DFT results

Cr3Au (space group #223) was studied in HSE06, where its cell volume per atom equals 12.6 Å3/atom.
W2GeSi3 (space group Cm) was studied in PET-OMAD-S (machine-learned potential), where its formation enthalpy equals -0.33 eV atom⁻¹.
SnSeTe (space group #12) was studied in optB88-vdW, where its formation enthalpy equals -0.17 eV atom⁻¹.
Sn2Cr3Te8 (space group #12) was studied in WC, where its theoretical E_g equals 0.00 eV.
Within TASK, Pb2Si7C (space group #160) is found to have a density of states within about 0.2 eV of the Fermi energy of 0.121 states/eV per atom.
Within HSE06, Ag4Sn (space group #12) (+3.6% equibiaxial strain in (100)) is found to have a cell volume per atom of 19.0 Å3/atom.
Within HSE12, B1 calcium oxide (-1.2% equibiaxial strain in (110)) is found to have a theoretical E_g (direct) of 6.194 eV, a harmonic average of the effective mass of holes over crystal directions of 0.833 m0, an energy relative to the unstrained structure of 3.214 meV/atom and an average in-plane stress (σ_xx + σ_yy)/2 (tensile > 0) of -3.172 GPa. When unstrained CaO (NaCl structure, Fm-3m) is measured, the smallest direct gap is 6.88 eV (2 K, at X).
Ti5Mo3C2N2 (space group #5) was studied in r2SCAN, where its formation enthalpy equals -0.82 eV atom⁻¹.